r2SCAN predicts that an O atom (bonded to 1 In and 2 Ga; 3.22 Å from the defect) at an O vacancy holding one H (charge -1; as H on metal; the missing O was bonded to 2 In and 1 Ga; nearest metals In at 1.9 Å, In at 2.5 Å, Ga at 3.1 Å, Ga at 3.7 Å and Ga at 3.8 Å) in am-InGaZnO₄ (remark: not checked against measurements; a learned potential made the glass; it may ionize in a larger cell; metals trap two of the electrons, and in HSE06 such forms are almost never as stable as charge +1; without the cell's charged background, about 0.2 eV higher per unit of positive charge; with the core hole its sign may differ) has a ΔEB(O 1s, initial state) with respect to the pristine-film O average of -0.12 eV and a ΔEB(O 1s, initial state) with respect to the same site in the defect-free cell of -0.12 eV.